Calculated properties

* gaseous TiH(vinyl)3⁺, doublet, rearranged, cation of: hydridotrivinyltitanium: ωB97X-D3(BJ) Hirshfeld charge on Ti 0.51 e, Hirshfeld spin density on Ti 0.79
* anatase TiO2 [I41/amd], Mg on Ti's site, net spin 1 μB at charge +1 and 0 μB at charge 0: HSE (remark: the same atoms are lower as another defect; the host also self-traps holes; such energies were too low in their lab check) vertical optical ionization energy, hole to the valence band, initial charge state +1 2.39 eV
* (0001) surface of AlN with three fluorine atoms for every four outermost aluminum atoms, N atom (bonded to 2 C and Hf, and to Al of the surface; one of 2 alike) of intact adsorbed Hf(NMe2)4, at a coverage of 1.00/nm²: r2SCAN+rVV10 (remark: the slab has an unscreened polarization field; partly dissociated, with a bond stretched by over 18%; a bond of the surface opens) shortest N–C bond length 1.49 angstrom, d_max(N–C) 1.50 angstrom, r(N-Hf) 2.40 angstrom, length of the N-Al bond to the substrate 2.00 angstrom, vertical position with respect to the top non-H surface atom prior to adsorption 0.4 angstrom
* ionization equilibrium [TaO(C3H2O4)(OH)2(H2O)]⁻ ⇌ H⁺ + [TaO(C3H2O4)(OH)3]²⁻ in water, ligand, in any protonation state: malonate: r2SCAN-D4/SMD//B3LYP-D4 with 12 explicit outer waters (remark: the same calculation in ωB97M-V/SMD missed its lab check; the method's mean absolute error on like measurements is 2.6 log units) pK_a at 25 °C 4.3
* alpha-aluminum(III) oxide, F–H complex (F_{O}–H_{i}), overall spin moment 1 μB when the defect charge is +3, 0 μB when it is +2, metastable arrangement when it is +3: HISS (remark: the pair isn't bound at some charges; such barriers missed their lab check, and real ones can be far lower) classical hole trapping barrier from configuration-coordinate potential energy curves, defect charge +2 before capture 0.16 eV, Marcus barrier height for hole trapping at the defect with charge +2 0.16 eV
* amorphous InZnO_x (In/Zn = 1/5), interstitial H (charge 0; as H on metal; nearest metals Zn at 1.7 Å, Zn at 2.2 Å, Zn at 2.6 Å, In at 2.6 Å and Zn at 2.6 Å): HSE (remark: not checked against measurements; a learned potential made the glass) energy of this form relative to the mean of the charge states either side, positive when it is never stable, counting only the hydride at -1 2.44 eV
* niobium disilicide [P6222, No. 180], solute Rh atoms, Δμ_i ≤ 0 and vacancy E_f ≥ 0 as the only bounds on the rich limits, no limits from other compounds: RPBE on r2SCAN geometries (remark: not checked against measurements) activation energy for interstitial diffusion at equilibrium under Nb-rich conditions, referenced to the most stable site 3.29 eV, activation energy for interstitial diffusion at equilibrium under Si-rich conditions, referenced to the most stable site 4.18 eV
* Hf_Ga near the a-HfO2/a-InGa3Zn2O8 interface, 2.8 Å into the amorphous InGa3Zn2O8 from interface 1, at a site bonded to 4 O, Fermi level at the VBM of amorphous InGa3Zn2O8, against hcp Hf and α-Ga: r²SCAN (remark: one site in one model; includes a wider rearrangement of the stack; not converged with the cell's size; not checked against measurements) formation energy (q = +1) -5.70 eV
* an NbOI2-type monolayer of NbOI2, at +4% biaxial strain, relaxed from a polar start: LDA (remark: not checked against measurements) metal-oxygen chain-axis lattice constant 3.987 angstrom, halogen-bridged-axis lattice constant 7.698 angstrom, vertical centre-to-centre distance between the highest and lowest atoms 4.43 angstrom, metal–metal dimerization (long minus short M–M distance across the halogen bridges) 1.259 angstrom, in-plane polarization P_2D 173 pC/m, effective charge per metal atom averaged over the polar displacement 8.9 e
* CoSi [P213], N trapped at a vacancy of Si, N next to 3 Co, including the vacancy's formation, N taken from NH3 with release of H2, removed Si referred to the pure element: r²SCAN (remark: not checked against measurements) heat of solution without zero-point correction 4.94 eV, E_sol (with ZPE) 4.51 eV
* the aqueous equilibrium [Pd(C2H8N2)(H2O)2]²⁺ ⇌ [Pd(C2H8N2)(OH)(H2O)]⁺ + H⁺, ligand, in any protonation state: ethylenediamine: LC-ωPBE-D3(BJ)/SMD//B3LYP-D4 with no outer waters and a literature proton hydration energy (remark: the same calculation in ωB97M-V/SMD missed its lab check; the method's mean absolute error on like measurements is 4.1 log units) pK_a at 25 °C 5.8
* antimony-doped Zn2SnO4 (P4122) (Sb on 6.25% of Sn sites, 7.7 × 10²⁰ Sb atoms per cm³), periodic dopants in the neutral charge state, lattice vectors of the r2SCAN-relaxed undoped host, spin-orbit effects omitted: r²SCAN (remark: not checked against measurements) height of the Fermi level above the conduction band bottom in the undoped crystal with the same free-electron density and a uniform neutralising background 0.969 eV
* gas-phase dissociative electron attachment e⁻ + Zr(SiH3)(NMe2)3 → Zr(NMe2)3⁻ + SiH3: r2SCAN-D4//ωB97X-D3(BJ) (remark: not checked against measurements) E_th (thermochemical, 0 K) 2.63 eV
* wurtzite gallium mononitride [P63mc, No. 186], Ge–vacancy complex (Ge_{Ga}–V_{N}), total magnetic moment 1 μB for q = +1 and 0 μB for q = 0: DD-r2SCAN (remark: such values missed their lab check) 0 K emission peak width (FWHM) for capture of a VBM hole by the 0 charge state 0.38 eV
* first transition state in aqueous cleavage of the Si-N bond of Si(NHSiH3)(NH2)2-NH2 (cluster model of silicon nitride) by H3PO4 with H3O⁺, 3 further explicit waters, etchant at 1 mol/L, its parts already together, associative path; at this point: Si-O forms: B3LYP-D4/C-PCM Si-N bond distance (bond to the leaving group) 1.701 angstrom, abs(ν_imag) 89 cm-1, internuclear distance of the nascent Si–O bond 2.438 angstrom, entering group–reaction centre–leaving group angle 172 deg
* β-Si3N4(0001) (NH2: 6.0 nm⁻², NH: 6.0 nm⁻²), band of the rock of CH3 bonded to C (mixed with the rock of CH2 bonded to C and N; the lower in wavenumber of 2 such; 2 modes per cell) at the reacting site after the step N-H* + Hf(NEtMe)4 → N-Hf(NEtMe)3* + HNEtMe, supercell cross-section 1.5 nm²: GGA-PBEsol (remark: not checked against measurements; the product may have lower forms) surface-normal component of the infrared intensity per cell 1.5 km/mol
* Si_2Ge≡Ge• dangling bond with added Cl, near the SiO2/relaxed Si0.5Ge0.5(001) interface, located in Si0.5Ge0.5, interface 1 at a distance of 1.4 Å: HISS (remark: one site in one model; the site was built around H, so may be tight; a lower structure may be missing; not checked against measurements) E_pass (vs. Cl2 molecules, E_F at Si0.5Ge0.5 midgap, exothermic if negative) -1.65 eV, HCl-based passivation reaction energy with 1/2 H2 by-product (negative if exothermic), Fermi energy at mid-gap of Si0.5Ge0.5 -0.63 eV
* amorphous In-Ga-Zn oxide (In:Ga:Zn = 10:1:1), Zn atom (bonded to 5 O; 3.76 Å from the defect) at an O vacancy holding one H (charge -1; as H on metal; the missing O was bonded to 3 In and 1 Ga; nearest metals In at 1.8 Å, Ga at 1.9 Å, In at 2.4 Å, In at 2.8 Å and In at 3.4 Å): LAK on r2SCAN geometries (remark: such values missed their lab check; a learned potential made the glass; it may ionize in a larger cell; metals trap two of the electrons, and in HSE06 such forms are almost never as stable as charge +1) ⁶⁷Zn NQCC (C_Q) 12.2 MHz
* HfZrO4 [Pc], Al on Hf's site next to Y on Hf's site, polar orthorhombic phase, Hf and Zr in alternate (001) planes, charge -1, spin 1/2, about C1 symmetry, nucleus: O with 1 Al at 1.99 Å, 1 Hf at 2.06 Å, 1 Zr at 2.21 Å and 1 O at 2.29 Å, 2.29 Å from the atom with the most spin: DD-PBE0 on HSE06 geometries (remark: this charge is never the stable one) ¹⁷O Fermi contact term -49.3 MHz, ¹⁷O anisotropic hfi parameter (A∥ − a)/2 -42.8 MHz, ¹⁷O C_Q -3.25 MHz, net spin within the atom's Voronoi cell 0.260 electrons
* Si(111), with one OH on each top Si atom, ordered monolayer of the silanetriol C4H12O3Si (O-H* + R-Si(OH)3 → O-Si(OH)2R* + H2O, R = butyl), 3.91 molecules per square nanometre, with 2 in the computational cell: optB88-vdW on rev-vdW-DF2 geometries (remark: not checked against measurements; the silanes aren't cross-linked) grafting energy per molecule from the vapour onto the ungrafted surface (favourable when negative) -1.37 eV
* reaction Mo(CH2CHCH2)Cp(CO)2* → Mo(cyclo[CCHCHCHCH])(CH2CHCH2)(CO)2* + H* on Mo(321) precovered with 1.8 (Cp) per nm², cell cross-section 1.67 nm^2: harmonic transition-state theory on optB88-vdW//rev-vdW-DF2 (remark: the same calculation in rev-vdW-DF2 missed its lab check on clean surfaces' barriers; an adsorbate's ring lies on the surface, and has nearly left its metal; it may split as it lands; may be too fast, as any rise to the separated fragments isn't counted) log10 k_fwd (s⁻¹) at 200 °C 3.4, log10 k_fwd (s⁻¹) at 300 °C 5.1, log10 k_fwd (s⁻¹) at 400 °C 6.3
* Pt2Al3 [P-3m1], free-standing 0.76 nm diameter [2-1-10] nanowire, 12 atoms per repeat, as Al7Pt5, 300 K, current along the wire: PBEsol + non-self-consistent spin-orbit coupling on rescaled r2SCAN geometries (remark: not checked against measurements) ballistic Landauer conductance 3.27 G₀, specific ballistic conductance G_b/A 0.560 ×10¹⁵ S/m², ratio of ballistic conductance per cross-sectional area to that of the bulk 1.17, relative conductivity σ/σ_bulk (constant-τ approximation, same τ for both) 0.715
* monoclinic gallium sesquioxide, Mg–vacancy complex (Mg_{Ga}–V_{Ga}), at Ga sites with 4 O neighbors (average 1.84 Å) and 6 O neighbors (average 2.00 Å), spin moment 2 μB in the -2 charge state and 1 μB in the -3 charge state, with the -2 charge state in a metastable structure: r²SCAN (remark: the pair isn't bound at some charges; an unsure charge correction; the host also self-traps holes; its two charges lie on unlike sites; such barriers missed their lab check, and real ones can be far lower) Marcus barrier height for hole trapping at the defect with charge -3 0.03 eV
* gaseous SOI2, name: diiodooxosulfur: binary-encounter-Bethe (BEB) theory on G0W0 levels//ωB97X-D3(BJ) (remark: not checked against measurements) total EI cross section (70 eV) 15.3 Å², total EI cross section (100 eV) 14.3 Å², total EI cross section (200 eV) 10.8 Å², total EI cross section (500 eV) 6.08 Å², total EI cross section (1000 eV) 3.62 Å²
* 4H-carborundum, Cl substitutional on C next to a vanadium substitutional on Si, 4H polytype, charge +3, spin 1/2, on the quasi-cubic site of C and the quasi-cubic site of Si, about Cs symmetry, nucleus: Si with 4 C at 1.87 to 1.90 Å, 3.21 Å from the atom with the most spin, mean of 2 alike: PBEsol on HSE06 geometries (remark: the isotropic part lacks core polarization) isotropic hyperfine constant a(²⁹Si) -7.85 MHz, ²⁹Si anisotropic HFCC A_aniso (A∥ = A_iso + 2A_aniso) -0.52 MHz
* ZB gallium monoarsenide, Pt substitutional on Ga (Pt_{Ga}), charge +1, spin 1, about Cs symmetry, nucleus: As with 4 Ga at 2.45 to 2.46 Å, 6.18 Å from the atom with the most spin: DD-PBE0 on HSE06 geometries (remark: the ground state is unsure; sensitive to the k-mesh; the isotropic part lacks core polarization) isotropic part of the ⁷⁵As hyperfine interaction 20.6 MHz, ⁷⁵As anisotropic hyperfine constant b (A∥ = a + 2b) 4.31 MHz
* amorphous InGaO_x (In/Ga = 3/1), O atom (bonded to 3 In and 1 Ga; 3.54 Å from the defect) at interstitial H (charge +1; as a hydroxyl; nearest metals In at 2.6 Å, In at 2.6 Å, In at 2.6 Å, In at 2.8 Å and In at 3.2 Å): r²SCAN (remark: not checked against measurements; a learned potential made the glass; includes a lasting rearrangement of the glass; without the cell's charged background, about 0.2 eV higher per unit of positive charge; with the core hole its sign may differ) initial-state oxygen 1s core-electron binding energy minus its mean value in the film without defects 0.76 eV, change in the atom's initial-state O 1s binding energy on introducing the defect 0.28 eV
* bare TiN(100) modified by 3:1 Cl-for-N replacement (2.8/nm²), recoil ejection of TiCl2 from the surface, outward-normal kick to the whole TiCl2 group incl. shared ligands, 3 Ti-N and 5 Cl-Ti bonds to the surface, Ti 2.69 Å below the highest atom, 0.71 nm² cell, 0 K, one trajectory, 11.29 eV recoil: r2SCAN molecular dynamics potential energy change at 376.16 fs 7.00 eV
* polar orthorhombic (Pca21) Hf0.5Zr0.5O2, (101) film at +1% biaxial strain, one quasi-random Hf16Zr16O64 cell, uniform polarization reversal with oxygen crossing the cation planes, through Pbcm: LDA (remark: the same calculation in r2SCAN+rVV10 missed its lab check; real films switch at far lower fields) forward-switching intrinsic E_c, from the steepest gradient of the energy–polarization path 17.7 MV/cm, ideal coercive field from the steepest point of the switching energy profile, backward 17.7 MV/cm
* Ruddlesden-Popper-type Sr5Ti4O13 with tin substituting for 1 of the titanium atoms in 2 formula units, stress-free, space group C2, the ideal Ruddlesden-Popper cell's axes a ≤ b, single domain at 0 K and fixed strain: r2SCAN+rVV10 with PBEsol's Born charges and ε∞ (remark: this method missed its lab check; a very soft mode makes the permittivity uncertain along one axis; functionals disagree on whether it's polar) lowest principal static dielectric constant 48.8, second-largest principal static dielectric constant 269, static dielectric constant ε_s (largest principal component) 287
* α-cristobalite SiO2(101) with a single-silanol density of 4.9 nm⁻², reaction O-AlMeCl* + N2O → O-AlCl(OMe)* + N2 (oxidant's insertion; following O-H* + AlMe2Cl → O-AlMeCl* + CH4; the grafted Al is bonded to one O and one OH of the surface), slab area 1.63 nm² per cell: transition-state theory on HSE06-D3(BJ)//r2SCAN+rVV10 (remark: not checked against measurements) log10(r/s⁻¹) per free site from the gas at 1 Torr and 100 °C -21.0, log10(r/s⁻¹) per free site from the gas at 1 Torr and 200 °C -16.0, log10(r/s⁻¹) per free site from the gas at 1 Torr and 300 °C -12.7, log10(r/s⁻¹) per free site from the gas at 1 Torr and 400 °C -10.4, log10(k/s⁻¹) from the adsorbed state at 100 °C -14.2, log10(k/s⁻¹) from the adsorbed state at 200 °C -8.5
* ZnF2(110) with one added ZnF2 unit, ligand transfer F* + HCl → Cl* + HF, which hands Cl to the added Zn atom (originally bonded to 5 F), 1.65 nm² cell: r2SCAN+rVV10 (remark: not checked against measurements; the product has a lower form) overall reaction energy, separated reactants to separated products 0.03 eV, desorption energy (E_des) of the gas-phase product 0.95 eV